Computed values

a search for other structures (r2SCAN, from learned potentials' guesses) predicts that rhombohedral BeTiB2O6 (R-3, rhombohedral) has an energy difference E(lowest other structure found) − E(crystal) of -135 meV per atom.

a search for other structures (r2SCAN+U, from learned potentials' guesses) gives monoclinic Ti2B3O8 (C2, monoclinic) an energy difference E(lowest other structure found) − E(crystal) of 30 meV per atom.

a search for other structures (r2SCAN, from learned potentials' guesses) gives Lu2Sn4O7 (P21) an energy difference E(lowest other structure found) − E(crystal) of -6 meV per atom.

a search for other structures (r2SCAN, from learned potentials' guesses) gives ZrHgTl6 (P4mm) an energy difference E(lowest other structure found) − E(crystal) of 2 meV per atom.

a search for other structures (r2SCAN, from learned potentials' guesses) predicts that monoclinic AgRb3 (C2/m, monoclinic) has an energy difference E(lowest other structure found) − E(crystal) of -1 meV per atom.